Relaxed structures from a DFT study of interstitial Li at the C core of the basal 90° Shockley partial in SiC (P63mc)

They can include metastable forms and reference structures, such as a clean host or a free molecule. Learned potentials proposed many of the starting structures, and made any amorphous part.

The defect in the dipole's cell (C448LiSi448, charge -3), relaxed in r2SCAN with forces of up to 0.13 eV/Å left:
897
Lattice="19.5304 -20.1947 -1.4829 17.7455 20.1947 1.5496 0 0 12.3107" pbc="T T T"
C 19.093 -17.973 0.032
Si 20.885 -17.347 0.029
C 20.977 -15.451 0.033
C 15.689 -15.426 0.034
Si 17.458 -14.806 0.034
Si 22.767 -14.825 0.036
C 17.499 -12.911 0.036
C 22.812 -12.919 0.042
Si 15.734 -12.281 0.036
Si 21.039 -12.287 0.039
C 10.429 -10.415 0.028
C 15.737 -10.401 0.038
C 21.053 -10.393 0.041
Si 13.963 -9.783 0.036
Si 19.273 -9.763 0.04
Si 24.619 -9.743 0.046
C 8.65 -7.945 0.011
C 13.946 -7.905 0.04
C 19.256 -7.869 0.043
C 24.619 -7.83 0.045
Si 10.42 -7.339 0.026
Si 15.702 -7.266 0.044
Si 21.027 -7.232 0.044
Si 26.402 -7.169 0.048
C 10.409 -5.484 0.035
C 20.977 -5.344 0.045
C 26.388 -5.254 0.046
Si 6.928 -4.843 -0.01
Si 12.14 -4.8 0.045
Si 17.403 -4.734 0.048
Si 22.747 -4.69 0.044
C 6.979 -2.976 -0.036
C 22.628 -2.802 0.041
Si 5.286 -2.26 -0.03
Si 20.808 -2.188 0.044
Si 26.215 -2.054 0.038
C 20.579 -0.306 0.043
Si 26.383 -12.31 0.055
C 26.398 -10.394 0.052
C 29.972 -7.826 0.056
C 15.658 -5.388 0.051
C 31.814 -5.322 0.055
Si 28.183 -4.556 0.052
C 12.078 -2.911 0.061
C 17.297 -2.844 0.053
C 33.738 -2.818 0.051
C 28.175 -2.589 0.052
Si 10.303 -2.371 0.113
Si 15.499 -2.226 0.056
Si 31.967 -2.146 0.053
C 15.29 -0.342 0.086
C 32.255 -0.265 0.056
Si 13.422 0.242 0.058
C 9.712 -0.56 0.447
C 8.197 -0.566 1.206
Si 7.768 -7.345 1.547
C 7.778 -5.489 1.537
C 4.411 -2.885 1.514
Si 7.86 -2.397 1.489
Si 2.688 -2.218 1.516
C 2.861 -0.321 1.511
Si 4.658 0.297 1.497
Si 26.647 0.511 1.548
C 4.894 2.191 1.51
Si 6.732 2.788 1.518
C 6.799 4.692 1.532
Si 10.427 10.44 1.545
C 15.798 12.303 1.545
C 21.099 12.281 1.549
Si 17.581 12.927 1.545
Si 12.24 12.975 1.542
C 17.639 14.818 1.539
C 22.902 14.764 1.54
Si 19.428 15.447 1.536
Si 14.096 15.483 1.538
C 19.538 17.344 1.526
Si 17.796 17.991 1.528
Si 18.233 -17.336 1.571
C 23.645 -15.465 1.575
C 18.325 -15.442 1.572
Si 14.828 -14.782 1.573
Si 20.103 -14.813 1.572
C 14.857 -12.896 1.574
C 20.149 -12.914 1.576
C 25.483 -12.94 1.592
Si 13.088 -12.277 1.573
Si 18.38 -12.286 1.576
Si 23.708 -12.292 1.583
C 13.087 -10.408 1.573
C 18.39 -10.398 1.578
C 23.725 -10.388 1.584
Si 11.312 -9.805 1.567
Si 16.614 -9.77 1.578
Si 21.943 -9.754 1.581
Si 27.291 -9.742 1.592
C 11.302 -7.94 1.566
C 16.595 -7.883 1.581
C 21.932 -7.853 1.582
C 27.298 -7.817 1.589
Si 13.056 -7.295 1.574
Si 18.358 -7.247 1.582
Si 23.711 -7.206 1.584
Si 29.08 -7.161 1.594
C 13.023 -5.422 1.581
C 18.306 -5.362 1.585
C 23.671 -5.313 1.583
C 29.095 -5.233 1.592
Si 9.544 -4.906 1.586
Si 14.759 -4.755 1.585
Si 20.065 -4.716 1.583
Si 30.925 -4.655 1.593
Si 25.451 -4.636 1.583
C 9.549 -3.077 1.631
C 14.66 -2.864 1.594
C 19.948 -2.826 1.583
C 31.005 -2.762 1.591
C 25.352 -2.748 1.577
Si 12.869 -2.259 1.607
Si 18.145 -2.205 1.587
Si 34.663 -2.188 1.59
Si 23.495 -2.149 1.578
Si 29.212 -2.025 1.594
C 12.566 -0.379 1.647
C 17.946 -0.32 1.591
C 23.195 -0.28 1.572
C 34.876 -0.295 1.588
C 29.661 -0.187 1.611
Si 16.14 0.299 1.597
Si 21.42 0.334 1.578
Si 36.665 0.329 1.583
Si 31.417 0.378 1.597
C 10.492 2.096 1.612
C 15.945 2.196 1.59
C 21.247 2.229 1.577
C 31.589 2.273 1.588
C 26.427 2.383 1.575
Si 12.297 2.758 1.604
Si 17.706 2.832 1.581
Si 22.992 2.87 1.574
Si 33.353 2.877 1.585
Si 28.164 3.004 1.587
C 12.23 4.667 1.577
C 17.615 4.723 1.573
C 22.921 4.76 1.572
C 28.178 4.865 1.583
Si 8.61 5.292 1.567
Si 14.016 5.323 1.574
Si 19.382 5.361 1.571
Si 24.67 5.422 1.574
Si 29.945 5.442 1.584
C 8.629 7.223 1.555
C 13.988 7.233 1.564
C 19.339 7.256 1.565
C 24.643 7.299 1.572
C 29.953 7.317 1.583
Si 12.2 7.859 1.56
Si 17.558 7.874 1.562
Si 22.872 7.892 1.567
Si 28.179 7.917 1.58
C 12.204 9.773 1.55
C 17.549 9.766 1.555
C 22.857 9.767 1.561
Si 15.774 10.401 1.552
Si 21.09 10.395 1.557
Si 26.399 10.384 1.568
Si 22.871 12.889 1.55
Si 10.679 0.195 1.792
Si 7.475 0.203 2.845
C 7.002 -2.981 3.043
Si 5.322 -2.254 3.036
C 5.591 -0.359 2.966
Si 2.035 0.32 3.05
C 7.672 2.108 3.019
Si 4.032 2.831 3.049
C 19.092 -17.971 3.109
Si 20.884 -17.344 3.105
C 15.688 -15.426 3.112
C 20.975 -15.449 3.11
Si 17.457 -14.805 3.112
Si 22.766 -14.824 3.112
C 17.499 -12.91 3.114
C 22.81 -12.919 3.119
Si 15.733 -12.281 3.114
Si 21.038 -12.286 3.116
Si 26.386 -12.311 3.132
C 10.429 -10.416 3.105
C 15.737 -10.401 3.115
C 21.053 -10.393 3.119
C 26.399 -10.394 3.129
Si 13.962 -9.783 3.112
Si 19.273 -9.763 3.118
Si 24.62 -9.744 3.124
C 8.649 -7.949 3.09
C 13.945 -7.904 3.113
C 19.256 -7.869 3.12
C 24.619 -7.83 3.123
C 29.972 -7.825 3.134
Si 10.424 -7.355 3.107
Si 15.701 -7.264 3.117
Si 21.028 -7.231 3.121
Si 26.403 -7.168 3.126
C 10.418 -5.509 3.118
C 15.655 -5.382 3.121
C 20.977 -5.344 3.121
C 26.389 -5.254 3.124
C 31.813 -5.322 3.133
Si 6.935 -4.851 3.071
Si 12.147 -4.819 3.126
Si 17.403 -4.733 3.122
Si 22.747 -4.69 3.121
Si 28.183 -4.556 3.13
C 12.095 -2.937 3.147
C 17.295 -2.842 3.124
C 22.628 -2.801 3.118
C 33.736 -2.818 3.129
C 28.175 -2.589 3.13
Si 15.501 -2.225 3.128
Si 20.808 -2.187 3.12
Si 26.215 -2.053 3.115
Si 31.966 -2.146 3.131
C 15.294 -0.339 3.13
C 20.579 -0.305 3.118
C 32.253 -0.265 3.135
C 25.788 -0.226 3.095
Si 13.474 0.271 3.145
Si 18.789 0.318 3.123
Si 34.03 0.344 3.128
Si 24.033 0.358 3.108
C 2.22 2.214 3.051
C 13.256 2.169 3.135
C 18.609 2.213 3.12
C 34.202 2.237 3.124
C 23.86 2.257 3.113
C 29.007 2.398 3.129
Si 9.546 2.689 3.129
Si 15.027 2.813 3.125
Si 20.361 2.848 3.116
Si 25.574 2.95 3.113
Si 30.759 2.932 3.127
C 9.522 4.628 3.11
C 14.938 4.708 3.113
C 20.276 4.738 3.111
C 25.546 4.825 3.114
C 30.813 4.814 3.123
Si 5.919 5.338 3.071
Si 11.317 5.293 3.114
Si 16.712 5.349 3.11
Si 22.035 5.378 3.11
Si 27.302 5.456 3.12
C 11.307 7.218 3.1
C 16.671 7.249 3.103
C 21.996 7.267 3.106
C 27.295 7.324 3.118
Si 9.527 7.867 3.093
Si 14.884 7.868 3.101
Si 20.222 7.88 3.103
Si 25.521 7.908 3.111
C 9.536 9.789 3.084
C 14.881 9.767 3.092
C 20.207 9.765 3.097
C 25.512 9.774 3.106
Si 13.103 10.413 3.089
Si 18.438 10.399 3.094
Si 23.74 10.386 3.1
C 13.125 12.323 3.082
C 18.455 12.294 3.086
C 23.74 12.26 3.092
Si 14.917 12.94 3.083
Si 20.232 12.914 3.086
C 14.974 14.834 3.078
C 20.282 14.801 3.078
Si 22.062 15.417 3.078
Si 16.773 15.461 3.077
C 16.889 17.356 3.071
Si 10.327 -2.402 3.189
Si 28.796 0.53 3.155
C 9.931 -0.568 3.449
C 8.323 -0.553 4.263
Si 4.759 0.289 4.536
Si 18.233 -17.335 4.648
C 23.649 -15.47 4.645
C 18.324 -15.442 4.65
Si 20.103 -14.813 4.649
Si 11.313 -9.809 4.647
C 11.305 -7.947 4.648
Si 7.77 -7.346 4.626
C 7.784 -5.492 4.617
C 4.433 -2.875 4.583
Si 7.91 -2.383 4.556
Si 2.708 -2.215 4.587
C 2.918 -0.319 4.566
C 23.195 -0.28 4.648
Si 26.646 0.511 4.627
C 4.93 2.184 4.571
Si 6.78 2.752 4.574
C 6.816 4.671 4.601
Si 8.624 5.284 4.638
Si 19.383 5.362 4.649
C 8.633 7.219 4.63
C 13.992 7.237 4.641
C 19.34 7.256 4.643
Si 12.203 7.861 4.638
Si 17.56 7.875 4.641
Si 22.872 7.891 4.646
C 12.205 9.775 4.628
C 17.55 9.767 4.634
C 22.857 9.766 4.64
Si 10.428 10.441 4.622
Si 15.775 10.402 4.631
Si 21.09 10.394 4.635
Si 26.398 10.38 4.646
C 15.798 12.303 4.624
C 21.099 12.281 4.627
Si 17.582 12.927 4.624
Si 22.873 12.887 4.629
Si 12.24 12.975 4.62
C 17.64 14.818 4.617
C 22.907 14.761 4.619
Si 19.429 15.447 4.616
Si 14.096 15.483 4.616
C 19.541 17.342 4.607
Si 17.798 17.991 4.609
C 17.982 19.888 4.606
Si 14.828 -14.782 4.651
C 14.857 -12.897 4.652
C 20.149 -12.914 4.654
C 25.484 -12.944 4.664
Si 13.089 -12.278 4.65
Si 18.38 -12.286 4.653
Si 23.71 -12.293 4.659
C 13.089 -10.409 4.65
C 18.389 -10.398 4.655
C 23.726 -10.389 4.661
Si 16.614 -9.77 4.654
Si 21.943 -9.755 4.658
Si 27.291 -9.742 4.669
C 16.593 -7.882 4.656
C 21.932 -7.854 4.659
C 27.298 -7.817 4.666
Si 13.06 -7.303 4.653
Si 18.357 -7.247 4.658
Si 23.711 -7.206 4.661
Si 29.08 -7.162 4.672
C 13.032 -5.435 4.659
C 18.306 -5.362 4.66
C 23.671 -5.313 4.66
C 29.094 -5.233 4.67
Si 9.553 -4.918 4.662
Si 14.766 -4.76 4.663
Si 20.065 -4.716 4.659
Si 30.925 -4.655 4.671
Si 25.451 -4.636 4.661
C 9.573 -3.097 4.698
C 14.682 -2.871 4.669
C 19.948 -2.826 4.658
C 31.004 -2.762 4.669
C 25.352 -2.748 4.655
Si 12.903 -2.268 4.684
Si 18.145 -2.207 4.661
Si 34.662 -2.188 4.667
Si 23.495 -2.149 4.655
Si 29.211 -2.025 4.672
C 12.694 -0.379 4.695
C 17.944 -0.321 4.659
C 34.876 -0.295 4.666
C 29.659 -0.187 4.689
Si 16.14 0.301 4.665
Si 21.421 0.334 4.654
Si 36.664 0.33 4.659
Si 31.415 0.378 4.675
C 10.54 2.089 4.678
C 15.946 2.197 4.665
C 21.246 2.229 4.655
C 31.588 2.273 4.666
C 26.426 2.383 4.652
Si 12.322 2.77 4.673
Si 17.707 2.833 4.659
Si 22.991 2.87 4.652
Si 33.351 2.877 4.663
Si 28.163 3.003 4.665
C 12.244 4.675 4.653
C 17.616 4.724 4.651
C 22.921 4.76 4.65
C 28.178 4.865 4.661
Si 14.025 5.329 4.651
Si 24.669 5.421 4.652
Si 29.945 5.442 4.662
C 24.644 7.299 4.65
C 29.954 7.317 4.661
Si 28.179 7.916 4.657
Si 10.86 0.184 4.811
C 5.628 -0.356 6.043
Si 7.598 0.187 5.987
Si 6.948 -4.83 6.147
C 7.032 -2.953 6.119
Si 5.344 -2.241 6.108
Si 2.055 0.318 6.105
C 7.706 2.1 6.1
C 2.228 2.213 6.117
Si 4.043 2.824 6.109
Si 5.923 5.331 6.135
C 16.888 17.356 6.148
C 19.096 -17.972 6.183
Si 20.889 -17.348 6.176
C 20.978 -15.452 6.185
C 15.688 -15.426 6.19
Si 17.457 -14.805 6.189
Si 22.77 -14.828 6.185
C 17.499 -12.911 6.192
C 22.812 -12.922 6.195
Si 15.734 -12.281 6.191
Si 21.039 -12.288 6.193
Si 26.385 -12.312 6.206
C 10.429 -10.416 6.185
C 15.738 -10.402 6.192
C 21.053 -10.394 6.196
C 26.399 -10.396 6.206
Si 13.964 -9.785 6.19
Si 19.273 -9.764 6.195
Si 24.62 -9.744 6.201
C 8.65 -7.947 6.17
C 13.947 -7.909 6.192
C 19.256 -7.869 6.196
C 24.619 -7.831 6.201
C 29.972 -7.826 6.212
Si 10.425 -7.354 6.189
Si 15.702 -7.266 6.196
Si 21.027 -7.232 6.198
Si 26.403 -7.169 6.204
C 10.423 -5.509 6.199
C 15.659 -5.386 6.199
C 20.977 -5.344 6.198
C 26.388 -5.254 6.202
C 31.813 -5.322 6.211
Si 12.159 -4.827 6.202
Si 17.407 -4.735 6.2
Si 22.747 -4.69 6.198
Si 28.183 -4.556 6.207
C 12.123 -2.959 6.215
C 17.304 -2.845 6.202
C 22.628 -2.802 6.194
C 33.736 -2.818 6.206
C 28.174 -2.589 6.207
Si 10.363 -2.391 6.233
Si 15.514 -2.23 6.209
Si 20.809 -2.188 6.196
Si 26.214 -2.054 6.193
Si 31.966 -2.146 6.208
C 15.325 -0.343 6.21
C 20.581 -0.306 6.192
C 32.252 -0.265 6.212
C 25.786 -0.226 6.173
Si 13.511 0.263 6.233
Si 18.792 0.316 6.195
Si 34.029 0.344 6.204
Si 24.031 0.358 6.186
Si 28.795 0.53 6.233
C 13.262 2.163 6.216
C 18.606 2.212 6.199
C 34.202 2.238 6.202
C 23.859 2.256 6.191
C 29.007 2.397 6.206
Si 9.568 2.675 6.192
Si 15.029 2.81 6.206
Si 20.36 2.847 6.194
Si 25.574 2.95 6.191
Si 30.758 2.932 6.205
C 9.531 4.622 6.181
C 14.939 4.706 6.193
C 20.275 4.737 6.189
C 25.545 4.825 6.192
C 30.813 4.814 6.201
Si 11.321 5.29 6.188
Si 16.712 5.348 6.189
Si 22.035 5.377 6.189
Si 27.302 5.456 6.198
C 11.309 7.216 6.177
C 16.671 7.248 6.181
C 21.996 7.267 6.185
C 27.295 7.324 6.196
Si 9.529 7.866 6.167
Si 14.885 7.867 6.18
Si 20.222 7.88 6.182
Si 25.521 7.908 6.19
C 9.537 9.788 6.16
C 14.881 9.767 6.172
C 20.208 9.766 6.176
C 25.512 9.773 6.186
Si 13.103 10.413 6.167
Si 18.438 10.399 6.172
Si 23.74 10.386 6.179
C 13.125 12.323 6.161
C 18.457 12.295 6.164
C 23.741 12.26 6.17
Si 14.917 12.94 6.162
Si 20.235 12.916 6.164
C 14.974 14.834 6.156
C 20.289 14.804 6.155
Si 22.071 15.425 6.153
Si 16.773 15.461 6.155
C 10.216 -0.576 6.31
C 8.036 -0.524 7.608
C 2.903 -0.32 7.632
Si 4.733 0.287 7.594
C 4.921 2.183 7.638
Si 6.762 2.76 7.635
Si 18.236 -17.337 7.724
C 23.648 -15.472 7.722
C 18.326 -15.443 7.727
Si 14.828 -14.782 7.729
Si 20.105 -14.815 7.726
C 14.857 -12.896 7.73
C 20.151 -12.915 7.731
C 25.485 -12.944 7.741
Si 13.089 -12.277 7.729
Si 18.381 -12.287 7.731
Si 23.71 -12.294 7.735
C 13.088 -10.408 7.729
C 18.39 -10.399 7.733
C 23.726 -10.39 7.738
Si 11.313 -9.806 7.727
Si 16.615 -9.771 7.732
Si 21.943 -9.755 7.736
Si 27.291 -9.744 7.746
C 11.305 -7.943 7.73
C 16.595 -7.884 7.734
C 21.932 -7.854 7.737
C 27.297 -7.818 7.744
Si 7.772 -7.334 7.705
Si 13.061 -7.305 7.733
Si 18.358 -7.249 7.736
Si 23.711 -7.206 7.739
Si 29.079 -7.162 7.749
C 7.786 -5.474 7.698
C 13.036 -5.441 7.739
C 18.308 -5.365 7.738
C 23.67 -5.313 7.738
C 29.094 -5.233 7.747
Si 9.555 -4.89 7.732
Si 14.77 -4.766 7.742
Si 20.067 -4.718 7.737
Si 30.924 -4.655 7.749
Si 25.451 -4.636 7.738
C 4.433 -2.872 7.652
C 14.693 -2.878 7.749
C 19.953 -2.828 7.736
C 31.004 -2.762 7.747
C 25.351 -2.748 7.733
Si 7.895 -2.358 7.678
Si 2.706 -2.215 7.656
Si 18.153 -2.21 7.74
Si 34.664 -2.188 7.742
Si 23.494 -2.149 7.733
Si 29.211 -2.025 7.75
C 17.964 -0.324 7.735
C 23.192 -0.28 7.727
C 34.879 -0.295 7.739
Si 16.172 0.294 7.738
Si 21.417 0.333 7.733
Si 36.67 0.329 7.729
Si 26.646 0.511 7.704
C 21.245 2.228 7.733
C 31.588 2.273 7.744
C 26.426 2.383 7.73
Si 17.703 2.83 7.741
Si 22.99 2.869 7.73
Si 33.352 2.877 7.741
Si 28.163 3.003 7.743
C 6.811 4.676 7.668
C 12.238 4.663 7.733
C 17.614 4.722 7.731
C 22.92 4.76 7.728
C 28.178 4.865 7.739
Si 8.618 5.287 7.702
Si 14.019 5.321 7.729
Si 19.381 5.36 7.728
Si 24.669 5.421 7.73
Si 29.945 5.442 7.74
C 8.631 7.22 7.703
C 13.99 7.231 7.719
C 19.338 7.255 7.722
C 24.643 7.299 7.728
C 29.954 7.317 7.739
Si 12.201 7.858 7.715
Si 17.558 7.873 7.72
Si 22.872 7.891 7.724
Si 28.179 7.917 7.736
C 12.204 9.772 7.707
C 17.549 9.765 7.713
C 22.858 9.767 7.718
Si 10.428 10.44 7.7
Si 15.775 10.401 7.71
Si 21.092 10.396 7.713
Si 26.399 10.382 7.725
C 15.799 12.303 7.702
C 21.103 12.285 7.705
Si 17.583 12.927 7.701
Si 22.877 12.894 7.706
Si 12.24 12.975 7.698
C 17.642 14.818 7.694
C 22.916 14.773 7.695
Si 19.432 15.449 7.69
Si 14.096 15.483 7.694
C 19.547 17.344 7.676
Si 17.803 17.992 7.681
C 17.994 19.888 7.671
C 9.578 -3.059 7.759
Si 12.911 -2.276 7.757
C 12.722 -0.387 7.776
C 29.659 -0.187 7.767
Si 10.801 0.153 7.796
Si 31.415 0.378 7.752
C 10.52 2.079 7.766
C 15.939 2.19 7.75
Si 12.311 2.754 7.751
Si 7.328 0.234 9.122
C 8.65 -7.943 9.246
Si 6.939 -4.825 9.232
C 7.003 -2.951 9.213
Si 5.308 -2.244 9.193
C 5.489 -0.349 9.158
Si 2.042 0.317 9.178
C 7.62 2.127 9.187
C 2.225 2.21 9.194
Si 4.038 2.822 9.185
Si 5.921 5.332 9.211
Si 9.525 7.862 9.244
C 9.535 9.786 9.238
C 14.879 9.763 9.25
Si 13.102 10.412 9.245
Si 18.439 10.399 9.25
C 13.125 12.322 9.238
C 18.458 12.295 9.242
C 23.743 12.266 9.248
Si 14.917 12.94 9.239
Si 20.236 12.918 9.241
C 14.974 14.834 9.233
C 20.29 14.806 9.231
Si 22.072 15.429 9.228
Si 16.774 15.461 9.23
C 16.89 17.357 9.221
C 19.096 -17.973 9.261
Si 20.888 -17.35 9.255
C 20.979 -15.453 9.263
C 15.689 -15.426 9.268
Si 17.458 -14.806 9.267
Si 22.77 -14.828 9.264
C 17.5 -12.911 9.269
C 22.813 -12.922 9.273
Si 15.734 -12.281 9.269
Si 21.04 -12.288 9.271
Si 26.383 -12.312 9.285
C 10.429 -10.415 9.263
C 15.738 -10.401 9.271
C 21.053 -10.394 9.274
C 26.398 -10.396 9.284
Si 13.963 -9.783 9.27
Si 19.273 -9.764 9.273
Si 24.619 -9.744 9.279
C 13.947 -7.906 9.274
C 19.255 -7.869 9.275
C 24.618 -7.831 9.278
C 29.972 -7.827 9.289
Si 10.421 -7.34 9.266
Si 15.704 -7.268 9.274
Si 21.027 -7.232 9.276
Si 26.402 -7.169 9.281
C 10.416 -5.487 9.278
C 15.662 -5.392 9.279
C 20.977 -5.344 9.277
C 26.388 -5.254 9.279
C 31.813 -5.322 9.288
Si 12.16 -4.824 9.278
Si 17.41 -4.74 9.279
Si 22.746 -4.69 9.277
Si 28.183 -4.556 9.285
C 12.127 -2.966 9.29
C 17.314 -2.853 9.281
C 22.628 -2.802 9.274
C 33.738 -2.818 9.283
C 28.174 -2.589 9.285
Si 10.377 -2.38 9.301
Si 15.527 -2.25 9.292
Si 20.808 -2.189 9.277
Si 26.214 -2.054 9.271
Si 31.967 -2.146 9.285
C 15.386 -0.363 9.28
C 20.576 -0.307 9.276
C 32.254 -0.265 9.289
C 25.786 -0.226 9.25
Si 13.604 0.185 9.313
Si 18.786 0.314 9.283
Si 34.033 0.344 9.28
Si 24.03 0.358 9.264
Si 28.795 0.53 9.312
C 13.225 2.126 9.317
C 18.605 2.209 9.279
C 34.204 2.237 9.278
C 23.86 2.256 9.269
C 29.007 2.398 9.284
Si 9.48 2.694 9.252
Si 15.009 2.793 9.295
Si 20.359 2.846 9.273
Si 25.574 2.95 9.269
Si 30.759 2.932 9.282
C 9.506 4.628 9.251
C 14.926 4.692 9.273
C 20.275 4.736 9.267
C 25.546 4.825 9.269
C 30.813 4.814 9.279
Si 11.304 5.281 9.259
Si 16.705 5.341 9.269
Si 22.034 5.377 9.266
Si 27.302 5.456 9.276
C 11.305 7.209 9.254
C 16.667 7.242 9.259
C 21.996 7.267 9.263
C 27.294 7.324 9.274
Si 14.88 7.862 9.257
Si 20.222 7.88 9.26
Si 25.521 7.909 9.268
C 20.208 9.766 9.253
C 25.512 9.775 9.264
Si 23.742 10.39 9.256
C 10.256 -0.568 9.359
Li 11.558 0.815 9.88
C 4.411 -2.877 10.737
Si 7.848 -2.32 10.749
Si 2.687 -2.217 10.74
C 7.927 -0.426 10.693
C 2.857 -0.321 10.726
Si 4.653 0.293 10.702
C 4.896 2.186 10.732
Si 6.731 2.78 10.735
C 17.987 19.887 10.746
Si 18.236 -17.338 10.803
C 23.644 -15.467 10.805
C 18.326 -15.444 10.805
Si 14.828 -14.782 10.806
Si 20.105 -14.815 10.804
C 14.857 -12.896 10.807
C 20.151 -12.915 10.809
C 25.483 -12.939 10.822
Si 13.088 -12.277 10.806
Si 18.381 -12.287 10.809
Si 23.708 -12.292 10.815
C 13.087 -10.408 10.807
C 18.39 -10.399 10.811
C 23.725 -10.388 10.816
Si 11.312 -9.804 10.802
Si 16.614 -9.77 10.811
Si 21.943 -9.754 10.814
Si 27.29 -9.743 10.825
C 11.303 -7.939 10.803
C 16.595 -7.883 10.814
C 21.932 -7.853 10.815
C 27.297 -7.818 10.821
Si 7.773 -7.334 10.781
Si 13.059 -7.298 10.813
Si 18.358 -7.249 10.815
Si 23.711 -7.206 10.817
Si 29.079 -7.162 10.827
C 7.785 -5.475 10.773
C 13.031 -5.429 10.824
C 18.307 -5.365 10.819
C 23.671 -5.313 10.816
C 29.095 -5.233 10.825
Si 9.542 -4.863 10.81
Si 14.772 -4.767 10.821
Si 20.065 -4.717 10.817
Si 30.925 -4.655 10.826
Si 25.451 -4.636 10.816
C 9.547 -3.005 10.838
C 14.693 -2.895 10.829
C 19.95 -2.827 10.818
C 31.005 -2.762 10.824
C 25.351 -2.748 10.81
Si 12.913 -2.259 10.828
Si 18.147 -2.21 10.825
Si 34.664 -2.188 10.82
Si 23.495 -2.149 10.812
Si 29.212 -2.025 10.827
C 12.804 -0.446 10.826
C 17.947 -0.325 10.83
C 23.194 -0.28 10.805
C 34.879 -0.296 10.818
C 29.661 -0.187 10.844
Si 21.418 0.333 10.812
Si 36.669 0.328 10.809
Si 31.417 0.378 10.83
Si 26.646 0.511 10.781
C 10.323 2.047 10.849
C 15.938 2.186 10.828
C 21.247 2.228 10.811
C 31.589 2.273 10.821
C 26.427 2.383 10.808
Si 17.702 2.827 10.817
Si 22.991 2.869 10.808
Si 33.353 2.876 10.818
Si 28.164 3.004 10.82
C 12.204 4.648 10.814
C 6.799 4.686 10.758
C 17.612 4.719 10.807
C 22.921 4.76 10.806
C 28.178 4.865 10.816
Si 8.609 5.285 10.789
Si 14.009 5.31 10.809
Si 19.38 5.359 10.805
Si 24.669 5.421 10.807
Si 29.945 5.442 10.817
C 8.63 7.218 10.784
C 13.982 7.223 10.797
C 19.337 7.255 10.798
C 24.643 7.299 10.806
C 29.953 7.318 10.817
Si 12.196 7.855 10.792
Si 17.557 7.872 10.796
Si 22.872 7.892 10.801
Si 28.178 7.917 10.814
C 12.203 9.77 10.784
C 17.549 9.765 10.789
C 22.858 9.769 10.795
Si 10.427 10.439 10.777
Si 15.775 10.401 10.786
Si 21.092 10.397 10.791
Si 26.399 10.385 10.802
C 15.798 12.302 10.779
C 21.102 12.285 10.782
Si 17.582 12.927 10.778
Si 22.876 12.896 10.784
Si 12.24 12.975 10.775
C 17.641 14.819 10.77
C 22.911 14.773 10.773
Si 19.431 15.449 10.766
Si 14.096 15.483 10.771
C 19.544 17.345 10.75
Si 17.8 17.992 10.756
Si 16.142 0.288 10.85
Si 12.28 2.754 10.879
Si 9.687 0.13 10.959
Si 7.194 0.233 12.212
C 5.424 -0.359 12.261
C 25.787 -0.226 12.328
Si 2.027 0.318 12.276
Si 24.032 0.358 12.341
C 7.588 2.122 12.294
C 2.218 2.211 12.28
C 23.86 2.256 12.346
Si 4.027 2.829 12.277
Si 20.361 2.847 12.349
Si 25.574 2.95 12.346
C 9.499 4.627 12.348
C 14.929 4.697 12.348
C 20.276 4.737 12.344
C 25.546 4.825 12.347
Si 5.916 5.34 12.299
Si 16.706 5.343 12.344
Si 22.035 5.377 12.343
C 11.302 7.212 12.333
C 16.667 7.244 12.336
C 21.996 7.267 12.339
Si 9.523 7.865 12.324
Si 14.88 7.862 12.334
Si 20.221 7.88 12.336
Si 25.521 7.91 12.345
C 9.535 9.787 12.316
C 14.879 9.763 12.325
C 20.207 9.766 12.329
C 25.512 9.775 12.34
Si 13.102 10.412 12.321
Si 18.438 10.399 12.326
Si 23.742 10.39 12.333
C 13.125 12.322 12.315
C 18.456 12.294 12.319
C 23.743 12.267 12.325
Si 14.917 12.94 12.316
Si 20.233 12.916 12.319
C 14.974 14.834 12.31
C 20.283 14.804 12.309
Si 22.063 15.424 12.307
Si 16.774 15.461 12.308
C 16.891 17.357 12.3
Si 18.789 0.316 12.362
Si 34.033 0.343 12.359
Si 28.796 0.53 12.389
C 13.234 2.154 12.385
C 18.608 2.211 12.354
C 34.204 2.237 12.356
C 29.008 2.398 12.362
Si 9.472 2.694 12.382
Si 15.015 2.798 12.364
Si 30.759 2.932 12.36
C 30.813 4.814 12.356
Si 11.298 5.287 12.354
Si 27.302 5.456 12.353
C 27.294 7.324 12.352
C 17.978 19.887 13.834
